rev-vdW-DF2 run on 6R-plumbous iodide finished: density = 5.41 g/cm³, energy above competing phases = 29 meV/atom; vs observed: PbI2 (hexagonal, layered, P-3m1): density = 6.2 g/cm³
PBEsol, harmonic run on Dy₂NiAs₂ (space group P6₃/mmc, No. 194), element: Ni finished: lowest optical phonon at Γ (negative if imaginary) by PBEsol = -14 cm⁻¹, highest phonon at Γ without the LO shift by PBEsol = 264 cm⁻¹, lowest phonon among the waves that double the cell (negative if imaginary) by PBEsol = 14 cm⁻¹, top of the phonon spectrum by PBEsol = 278 cm⁻¹
GGA-PBEsol run on CaMgAg₂ (space group Fm3̄m, No. 225) finished: density = 5.53 g/cm³, states at Fermi level = 0.48 per eV per atom
DD-RSH-CAM with spin-orbit coupling run on Na2Ga2S3 (space group C2/m) finished: calculated excess of the least direct gap over the band gap by DD-RSH-CAM = 0.00 eV
r²SCAN+rVV10 run on Ba₂P (space group R3̄m, No. 166) finished: formation energy = -1.02 eV per atom
HSE06 hybrid DFT run on Tl3In2Cl7 (space group P-1) finished: calculated band gap = 3.04 eV
r2SCAN meta-GGA run on gamma′-tetrairon mononitride finished: calculated band gap = 0.00 eV
r2SCAN meta-GGA run on CsGaCr₂O₈ (space group C2/m, No. 12) finished: density = 3.63 g/cm³, energy above competing phases = -36 meV/atom, cohesive energy = 4.75 eV/atom